DFT results

| formula | system | functional | remark | initial Bader charge of the Si recoil atom [e] | avg. Bader charge (bonded C neighbors, pre-kick) [e] |
|---|---|---|---|---|---|
| H-terminated 4H-SiC(0001) with one H bonded to every topmost Si | recoil ejection of SiH from the surface, kick 25° from the outward normal at a random open azimuth to the group SiH as a whole, which has 3 Si-C bonds to the surface and whose Si lies 1.49 Å below the highest atom, 0.98 nm² cell at 0 K | r2SCAN meta-GGA | Bader's method divides the host's own bonds unreliably | 2.69 | -2.73 |